Calculations on Al on Si's site at the Si core of the 30° Shockley partial in SiC in F-43m (Burgers vector 1/6⟨112⟩, line along ⟨110⟩, glide plane (111), core structure: glide set, with its core atoms paired along the line, one defect per 12.3 Å of line) with r2SCAN (remark: this method missed its lab check in Si) yield a dislocation binding energy for a Fermi level 0.49 eV above the valence band maximum, positive if attractive of 1.46 eV and a dislocation binding energy for a Fermi level 1.72 eV above the valence band maximum, positive if attractive of 0.43 eV.